Calculated properties

At the one-shot HSE06 on r²SCAN+rVV10 orbitals and geometries level, an isolated slab with 12 metal-atom layers built from bulk ferroelectric Pca21 Hf0.5Zr0.5O2 in the (101) orientation (polar axis c, Hf and Zr in alternate planes, with 1 × (F⁻ added on the positive face and O replaced by F on the negative face) per 37 Å² cell) (remark: not checked against measurements; the k-mesh can miss a band edge) shows an ionization energy I at the face with positive polarization charge of 7.66 eV, an ionisation potential at the negatively polarised face of 7.95 eV, a χ (P⁺ surface) of 2.54 eV, an electron affinity of the negative polar surface of 2.83 eV and a calculated Eg (counting any surface states) of 5.12 eV.

According to r²SCAN+rVV10, an isolated slab with 5 metal-atom layers built from bulk ferroelectric Pca21 ZrO2 in the (111) orientation (polar axis c, at -3% biaxial strain, with 1 × (OH⁻ added on the positive face and H⁺ added on the negative face) per 43 Å² cell) (remark: not checked against measurements; sensitive to the arrangement of H; the k-mesh can miss a band edge) has an ionization energy I at the face with positive polarization charge of 6.49 eV, an ionisation potential at the negatively polarised face of 6.57 eV, a χ (P⁺ surface) of 2.20 eV, an electron affinity of the negative polar surface of 2.28 eV and a calculated Eg (counting any surface states) of 4.29 eV.

According to one-shot HSE06 on r²SCAN+rVV10 orbitals and geometries, a t-HfO2 (112) slab in vacuum (P42/nmc, 8 cation layers) (indexed on a 3.6 × 3.6 × 5.2 Å cell, with 1 H2O taken up on each face per 36 Å² cell) (remark: not checked against measurements; it may have no barrier to the lower form; sensitive to the arrangement of H; only metastable; the k-mesh can miss a band edge) has an IP (surface with the higher vacuum level) of 8.35 eV, an ionisation energy I measured to the lower of the slab's two vacuum levels of 8.16 eV, a depth of the conduction band minimum below the higher of the two surface vacuum levels of 2.26 eV, an EEA on the low-vacuum-level side of the slab of 2.08 eV and a calculated Eg (counting any surface states) of 6.09 eV.